Computed values

## ordered RbSbS0.5Te1.5 in #1
r2SCAN results
formation energy from the elements: -0.67 eV/atom

## Y6SnSiC2 in Fm-3m
WC results
formation energy from the elements: -0.64 eV/atom

## ScBrCl2 in #1
r2SCAN results
remark: doubtful: it includes the strain energy of another functional's geometry
mixing energy relative to ScBr3 and ScCl3 in the R-3 structure: 2.278 meV/atom

## gallium scandium oxide Ga3ScO6 in #148
MACE-MPA-0 (machine-learned potential) results
mean atomic volume: 10.9 A^3/atom

## ThNF in R-3m
HSE06 results
remark: without LO-TO splitting
highest phonon wavenumber at q = 0 (without LO–TO splitting): 577 1/cm

## Mg-Zn-Al compound MgZn2Al3 in #65
r2SCAN results
formation energy from the elements: 0.03 eV/atom

## Sr3SiO5 in I4/mcm
r2SCAN results
static dielectric constant κ: 18.9

## magnesium lanthanum copper phosphide MgLaCuP2 in #156, biaxially strained by -1.6% in the (11-20) plane
LDA results
ΔE vs. the undeformed cell: 5.641 meV/atom
average in-plane normal stress (+ tensile, − compressive): -2.911 GPa

## NbPdGe in P63/mmc
r2SCAN results
c-axis resistivity scaling figure of merit (ρ0λ): 14.56 10⁻¹⁶ Ω m²

## silver cadmium indium sulfide AgCd2InS4 in #121
GW (G0W0@HSE06) results
computed direct gap Eg,dir: 1.999 eV

## Fe-Pt-Ni compound FePtNi10 in #12, uniaxial strain ε = -0.8% along [010]
MGGAC results
magnetic moment: 0.92 μB per atom

## Zn-Pt-In compound ZnPt2In in #25
AM05 results
remark: without LO-TO splitting
highest phonon wavenumber at q = 0 (without LO–TO splitting): 201 1/cm

## AgYSSe in #160
PBEsol results
lowest zone-center optical phonon frequency (negative if imaginary): 51.76 1/cm
mean high-frequency relative permittivity: 9.227
mean long-wavelength refractive index: 3.038

## nickel gallium germanide Ni9Ga2Ge in #164
PBEsol+SOC results
remark: doubtful: it includes the strain energy of another functional's geometry
mixing energy relative to Ni3Ge and Ni3Ga in the Pm-3m structure: 1.165 meV/atom

## strontium calcium fluoride SrCa2F6 in #162, biaxially strained by +1.6% in the (0001) plane
PBEsol results
lowest zone-center optical phonon frequency (negative if imaginary): 66.99 1/cm

## sodium copper zirconium oxide Na2Cu2ZrO4 in #12
HSE06 results
remark: without LO-TO splitting
highest phonon wavenumber at q = 0 (without LO–TO splitting): 751 1/cm